Calculated properties

Q: What does r2SCAN ΔSCF on r2SCAN+rVV10 geometries give for an Al atom (in C4H10AlO; bonded to O and C, and to 3 O of the surface) of reacted AlMe2(OiPr) (split into C4H10AlO (on Al and O) and CH3 (on Al)) on clean α-Al2O3(0001) (surface coverage 0.73 nm⁻²) (remark: its lab check passed, but had no case like this; other products may be lower)?
A: The core-level Al 2p3/2 binding-energy shift (relative to the substrate's own line) is 1.32 eV, the initial-state part of the Al 2p3/2 shift (relative to the substrate's own line) is 1.28 eV and the final-state (screening) part of the Al 2p3/2 shift (relative to the substrate's own line) is 0.04 eV.